* NbRu2Ta [No. 123], (001) plane strained biaxially by -0.8%: DFT-PBEsol a-axis length 3.007 Å, lattice parameter c 6.837 Å, D_calc 12.79 g/cm3, mean NN distance 2.695 Å, d_min(Ru–first shell) 2.660 Å, longest Ru bond length in the first coordination shell 3.196 Å
* AlAsGaP [No. 8], under uniaxial strain of -1.5% in the [100] direction: DFT-r2SCAN a-axis length 6.719 Å, unit-cell parameter b 11.87 Å, lattice parameter c 6.809 Å, D_calc 3.929 g/cm3, mean NN distance 2.379 Å, d_min(Ga–first shell) 2.348 Å
* Ti3Ta3C4Si2 [P3m1], +0.8% biaxial strain in the (0001) plane: DFT-PBE a-axis length 3.153 Å, lattice parameter c 17.66 Å, D_calc 8.636 g/cm3, mean NN distance 2.249 Å, d_min(Ta–first shell) 2.175 Å, longest Ta bond length in the first coordination shell 2.245 Å
* NbW2MoSe8 [Pmm2], -1% uniaxial strain along [001]: rev-vdW-DF2 a-axis length 3.350 Å, unit-cell parameter b 12.95 Å, lattice parameter c 5.731 Å, D_calc 7.939 g/cm3, mean NN distance 2.546 Å, d_min(Se–first shell) 2.534 Å
* CN2Nb2W [No. 156], under uniaxial strain of -0.8% in the [0001] direction: DFT-PBE a-axis length 2.953 Å, lattice parameter c 8.571 Å, D_calc 10.51 g/cm3, mean NN distance 2.202 Å, d_min(Nb–first shell) 2.210 Å, longest Nb bond length in the first coordination shell 2.271 Å
* N2ScTi [No. 59], under uniaxial strain of -1% in the [010] direction: DFT-PBE a-axis length 3.086 Å, unit-cell parameter b 4.338 Å, lattice parameter c 6.210 Å, D_calc 4.828 g/cm3, mean NN distance 2.147 Å, d_min(Sc–first shell) 2.170 Å
* CsN6W2 [No. 227], pressurized to 10 GPa: DFT-PBE a-axis length 10.38 Å, D_calc 6.943 g/cm3, mean NN distance 2.093 Å, d_min(W–first shell) 1.951 Å, longest W bond length in the first coordination shell 1.951 Å, volumetric strain -9.878 %
* TiMo3CN3 [P3m1], -1.6% biaxial strain in the (0001) plane: DFT-r2SCAN a-axis length 2.830 Å, lattice parameter c 11.30 Å, D_calc 8.261 g/cm3, mean NN distance 2.144 Å, d_min(Mo–first shell) 2.124 Å, longest Mo bond length in the first coordination shell 2.239 Å
* ε-dititanium nitride, (001) plane strained biaxially by -2.4%: DFT-r2SCAN a-axis length 4.824 Å, lattice parameter c 3.066 Å, D_calc 5.108 g/cm3, mean NN distance 2.021 Å, d_min(Ti–first shell) 2.021 Å, longest Ti bond length in the first coordination shell 2.070 Å; vs experimental value: unstrained Ti2N (P42/mnm): density = 4.913 g/cm³ (X-ray density); unstrained Ti2N (rutile, P42/mnm): a = 4.945, c = 3.034 Å
* HfZrSnS6 [P3m1], at 6 GPa: DFT-PBE a-axis length 4.398 Å, lattice parameter c 10.88 Å, D_calc 5.292 g/cm3, mean NN distance 2.593 Å, d_min(Sn–first shell) 2.785 Å, longest Sn bond length in the first coordination shell 2.803 Å
* ZnSiN2 (zinc silicon nitride) [No. 160], (0001) plane strained biaxially by +1.5%: DFT-PBE a-axis length 3.132 Å, lattice parameter c 15.58 Å, D_calc 4.573 g/cm3, mean NN distance 1.801 Å, d_min(Si–first shell) 1.663 Å, longest Si bond length in the first coordination shell 1.663 Å
* Ga2Ni7Ti4 [No. 55]: DFT-PBE a-axis length 5.910 Å, unit-cell parameter b 15.73 Å, lattice parameter c 3.658 Å